DFT results

r2SCAN+rVV10 gives Cs$_2$KNaTe$_2$ in Ibam a mean Bader charge (Cs) of 0.74 e, a mean Bader charge (K) of 0.74 e, a mean Bader charge (Na) of 0.82 e and a mean Bader charge (Te) of -1.52 e.
r²SCAN gives Ag$_6$AuPd in P-6m2 a mean Bader charge (Pd) of -0.24 e, a mean Bader charge (Ag) of 0.09 e and a mean Bader charge (Au) of -0.33 e.
r²SCAN gives F$_5$KRe in C2/c a mean Bader charge (K) of 0.92 e, a mean Bader charge (Re) of 2.56 e and a mean Bader charge (F) of -0.70 e.
r2SCAN+rVV10 predicts that Cl$_2$HLa in R3m has a mean Bader charge (La) of 2.01 e, a mean Bader charge (H) of -0.59 e and a mean Bader charge (Cl) of -0.71 e.
r²SCAN gives InSn$_2$Sr$_2$ in C2/m a mean Bader charge (Sr) of 1.34 e, a mean Bader charge (In) of -0.32 e and a mean Bader charge (Sn) of -1.18 e.
r2SCAN+U gives F$_4$FeSr in C2/c a mean Bader charge (Sr) of 1.73 e, a mean Bader charge (Fe) of 1.59 e and a mean Bader charge (F) of -0.83 e.
r²SCAN gives AsCo$_2$Sc$_5$ in I4/mcm a mean Bader charge (Sc) of 1.30 e, a mean Bader charge (Co) of -2.12 e and a mean Bader charge (As) of -2.27 e.
r²SCAN predicts that Y2Al3 in Cmce has a mean Bader charge (Y) of 1.47 e and a mean Bader charge (Al) of -0.98 e.